Crystal	Symmetry	System	Method	Remark	Result
ordered Hf0.5Zr0.5O2	Pc	hydrogen–yttrium complex (H_i–Y_Hf), polar orthorhombic phase, Hf and Zr in alternate (001) planes, charge -1, spin 1/2, about C1 symmetry, nucleus: Zr with 7 O at 2.10 to 2.30 Å and 1 H at 2.57 Å, with the most spin	r2SCAN on HSE06 geometries	not checked against measurements; this charge is never the stable one	quadrupole coupling eQVzz/h of ⁹¹Zr 30.3 MHz
tetragonal ZrO2	P42/nmc	mode I cleavage on (100), tetragonal phase, slab split between planes separated by 1.80 Å, each face exposing both Zr and O	r2SCAN+rVV10 on r2SCAN geometries	not checked against measurements; may depend on the slab's thickness	relaxed work of separation (both faces together, in the 1×1 cell) 3.36 J/m²